Simulation summary

Within HISS, the (001) face of MnSe2O5 [C2/c] (10.2 Å slab) is found to have a theoretical energy band gap of 4.5 eV.
Within PBEsol, the (100) face of PtZr2Si2Ge [Pmn21] (8.1 Å slab) is found to have a N(E) within ~0.2 eV of EF of 0.562 states/eV per atom.
A neutral N vacancy (site 1 of 3) in TiZr5N6 [P-3m1] (36-atom cell, μi = μi(pure element)) was studied in PET-OMAD-S (machine-learned potential), where its E_f equals 3.2 eV.
The (11-20) face of AgAu2RhMg4 [R-3m] (11.3 Å slab) was studied in LDA, where its work function φ equals 4.1 eV.
The (0001) face of hexagonal Pt3U (7.4 Å slab) was studied in HISS, where its N(E) within ~0.2 eV of EF equals 0.105 states/eV per atom, its spin polarization around the Fermi energy equals -1.36 % and its largest on-site spin moment equals 1.933 Bohr magnetons.
zinc-blende BP [F-43m] was studied in QSGW, where its theoretical energy band gap equals 2.0 eV. In experiments on BP (F-43m), the band gap is 2.0 eV (adamantine, 300 K).
A neutral S vacancy (site 4 of 8) in V2WTaS8 [P3m1] (supercell of 36 atoms) was studied in r²SCAN+D3(BJ), where its N(E) within ~0.4 eV of EF equals 0.318 states/eV per atom, its spin polarization around the Fermi energy equals -20.65 %, its net spin magnetic moment per cell equals 5.825 Bohr magnetons and its largest on-site spin moment equals 0.992 Bohr magnetons.
A neutral vanadium vacancy (next to 2 S, 2 Se and 8 V) in V5Se2S2 [C2/m] (supercell of 27 atoms) was studied in r2SCAN, where its N(E) within ~0.4 eV of EF equals 0.713 states/eV per atom.
scandium digermanide [C2/c] was studied in r2SCAN, where its N(E) within ~0.4 eV of EF equals 0.389 states/eV per atom.
Within r2SCAN, a neutral Fe vacancy in FeCaO2Cl [C2/m] (supercell of 30 atoms) (remark: not the ground state) is found to have a net spin magnetic moment per cell of 22 Bohr magnetons and a largest on-site spin moment of 3.705 Bohr magnetons.
Within r2SCAN, Cd2K2STeSe [Cm] is found to have a mean separation ⟨d⟩ between tellurium and its 3 closest neighbors of 2.884 Å and a mean separation ⟨d⟩ between selenium and its 3 closest neighbors of 2.730 Å.
Within HSE12, the (11-20) face of GaMg [P-6m2] (6.3 Å slab) is found to have a work function φ of 3.5 eV.
Within HSE12, a substitutional B impurity at the C site (4-fold site) in Ca3C3Cl2 [Cmcm] (8.33% B doping) (remark: doubtful: a hybrid seldom loses a moment, so this one has probably kept a false state from its start) is found to have a theoretical maximum bandgap in the neighbourhood of the Fermi energy of 1.849 eV, a theoretical E_LUMO − E_HOMO of 0.000 eV, a net spin magnetic moment per cell of 0.000 Bohr magnetons and a largest on-site spin moment of 0.000 Bohr magnetons.
Within PET-OMat-S (machine-learned potential), MnV2Br6 [C2/m] (remark: not the ground state; doubtful: it includes the strain energy of another functional's geometry) is found to have a heat of formation of -1.0 eV/atom.
The (100) face of ordered PbSnS1.5Te0.5 [P-1] (13.8 Å slab) was studied in r²SCAN+rVV10 (remark: doubtful: the cells may differ in a second way, such as a distortion that only some of them made, so their differences needn't come from the stated change), where its VBM depth below vacuum equals 5.1 eV.
A substitutional Sn impurity at the Al site in AlCuSSe [Cc] (1 out of 10) was studied in rVV10 (remark: doubtful: the moment doesn't fit the electron count, so bands are partly filled on this k-mesh), where its net spin magnetic moment per cell equals 0.876 Bohr magnetons and its largest on-site spin moment equals 0.137 Bohr magnetons.
Within AM05, GaInRh3S2 [R-3m] is found to have a N(E) within ~0.4 eV of EF of 0.403 states/eV per atom.
Within r2SCAN, CuSc5Se5S3 [Cm] is found to have a harmonic mean of the directional hole effective masses of 0.897 m_0 and a mixing energy relative to Sc5CuS8 and Sc5CuSe8 in the F-43m structure of 0.894 meV per atom.
Within r2SCAN, Pd6Pt3Al2Li [C2/m] is found to have an average volume per atom of 14 A^3/atom.
Within r²SCAN+rVV10, PdTiGe [P63mc] (remark: doubtful: it includes the strain energy of another functional's geometry) is found to have a heat of formation of -0.7 eV/atom.
Pt2SeS2Te [P1] was studied in r²SCAN+D3(BJ), where its unit-cell parameter a equals 3.735 Å, its lattice parameter b equals 6.267 Å, its c-axis lattice parameter equals 6.253 Å, its mass density equals 9.054 g/cc, its mean nearest-neighbour distance equals 2.480 Å and its mean separation ⟨d⟩ between selenium and its 3 closest neighbors equals 2.488 Å.
The (110) face of Al4NiPtIr2 [P4mm] (8.3 Å slab) was studied in r²SCAN+rVV10 (remark: doubtful), where its N(E) within ~0.2 eV of EF equals 0.397 states/eV per atom.
A neutral Mo vacancy (site 1 of 4) in Mo4Zr4CN7 [Pm] (32-atom cell, μi = μi(pure element)) was studied in PET-OMAD-S (machine-learned potential), where its E_f equals 1.2 eV.
Within r²SCAN+rVV10, the (0001) surface of MgMn2F6 [R-3] (5.1 Å film) is found to have a surface energy σ of 0.2 J/m^2.
Within rev-vdW-DF2, a substitutional Zn impurity at the Al site in Al2Ca2Se5 [P-3m1] (1 out of 8) (remark: doubtful: the moment doesn't fit the electron count, so bands are partly filled on this k-mesh) is found to have a theoretical maximum bandgap in the neighbourhood of the Fermi energy of 0.899 eV and a theoretical E_LUMO − E_HOMO of 0.000 eV.
Within r2SCAN, a substitutional Ti impurity at the Nb site in NbHfCS [P-6m2] (1 out of 8) is found to have a unit-cell parameter a of 3.348 Å, a c-axis lattice parameter of 11.70 Å, a mean dopant–neighbour distance over the 3 closest atoms of 2.214 Å and a change in average atomic volume of -0.482 %.
A substitutional Ni impurity at the Cu site in InCu4Sc [F-43m] (1 out of 16) was studied in r²SCAN+rVV10, where its N(E) within ~0.4 eV of EF equals 0.364 states/eV per atom.
Ga3Rh4Sc [Pmmm] was studied in r²SCAN-L, where its N(E) within ~0.4 eV of EF equals 0.306 states/eV per atom.
A neutral N vacancy (next to 1 Mg and 3 Sc) in MgSc6SnN8 [P-42m] (32-atom cell, from the pure elements) was studied in r²SCAN+rVV10 (remark: doubtful: it includes the strain energy of another functional's geometry), where its E_f equals 4.3 eV.
Within PBEsol, a substitutional In impurity at the Ge site in Mn3Ge [P63/mmc] (25% In doping) is found to have a unit-cell parameter a of 5.153 Å, a c-axis lattice parameter of 4.132 Å, a mean dopant–neighbour distance over the 12 closest atoms of 2.619 Å and a change in average atomic volume of 3.364 %.
A substitutional Bi impurity at the Sc site (6-fold site) in Sc7CBr12 [R3] (14.3% Bi doping) was studied in vdW-DF3-opt1 (remark: doubtful: a missing or small moment may come from starting with too little spin, or none), where its N(E) within ~0.4 eV of EF equals 0.384 states/eV per atom.
Within r2SCAN, neutral antisite Zn on the Cd sublattice (4-fold site) in ordered Cd1.5Zn0.5SnO4 [Imm2] (28-atom cell, μi = μi(pure element)) is found to have an E_f of -0.4 eV.